First-principles data

## Pb5S2Se2Te (#12)
PET-OMAD-S (machine-learned potential) results
shear modulus (Hill average): 23.21 GPa
Young's modulus (Hill average): 59.91 GPa
Poisson's ratio (Hill average): 0.291
longitudinal speed of sound in a polycrystal: 3.108 km/s
transverse speed of sound in a polycrystal: 1.688 km/s
elastic Debye temperature: 184.1 K

## CoCrS2Br2, sheet, +2% uniaxial strain along a shortest lattice vector
HSE06 results
net moment: 0.5 μB/atom